DFT results

r²SCAN+rVV10 gives RbNa$_{2}$PuI$_{6}$ (R3) an E$_{form}$ of -1.5 eV per atom.